* Bi1 Ni1 O6 Sb1 in No. 102, T = 300 K: r2SCAN+U cubic forces at classical thermal displacements percent of harmonic 14, four phonon percent of heat carrying phonons scattering 4, tunnelling percent of conductivity 2
* Cl1 Cu1 H3 O3 Zn1 in No. 11, T = 300 K: r2SCAN+rVV10 frequency below which heat is carried (50%) 48 cm-1, frequency below which heat is carried (90%) 152 cm-1